Calculated properties

Calculations on a surface Zn atom (bonded to 3 O, and to O of the adsorbate; 1.2 Å below the adsorbate-free surface's top heavy atom; one of 2 alike) beside intact adsorbed H2O2 on hydroxylated (0001) slab of wurtzite ZnO (bridging OH: 5.6 nm⁻²) (adsorption density 0.92 nm⁻²) with PBEsol ΔSCF on r²SCAN+rVV10 geometries (remark: the slab has an unscreened polarization field; the slab's own field lowers the top's lines by roughly 0.2 eV against the substrate's; at best metastable, as a reacted form is lower; a bond of the surface opens) yield a Zn 2p3/2 binding energy shift relative to the substrate peak of 0.06 eV.